DFT results

[HSE06 with spin-orbit coupling where it matters, at 300 K] AlAsO₃ (space group R3̄, rhombohedral): n-type DOS effective mass m_d* at the HSE06 level = 4.88 m_e
[HSE06 with spin-orbit coupling where it matters, at 300 K] MgO₄Zn₃ (space group Cm, monoclinic): n-type DOS effective mass m_d* at the HSE06 level = 0.28 m_e
[HSE06 with spin-orbit coupling where it matters, at 300 K] O₈Pb₆Sn (space group F4̄3m, cubic): n-type DOS effective mass m_d* at the HSE06 level = 2.13 m_e
[HSE06 with spin-orbit coupling where it matters, at 300 K] CLaO (space group C2/m, monoclinic): n-type DOS effective mass m_d* at the HSE06 level = 3.50 m_e
[HSE06 with spin-orbit coupling where it matters, at 300 K] BaNb₂O₆ (space group Pmma, orthorhombic): n-type DOS effective mass m_d* at the HSE06 level = 1.97 m_e
[HSE06 with spin-orbit coupling where it matters, at 300 K] Ba₄MgN₆Si₂ (space group Fddd, orthorhombic): n-type DOS effective mass m_d* at the HSE06 level = 1.54 m_e
[HSE06 with spin-orbit coupling where it matters, at 300 K] CaO₆Si₂Zn clinopyroxene: n-type DOS effective mass m_d* at the HSE06 level = 0.42 m_e
[HSE06 with spin-orbit coupling where it matters, at 300 K] Ag₂HgO₄Si (space group I4̄, tetragonal): n-type DOS effective mass m_d* at the HSE06 level = 0.33 m_e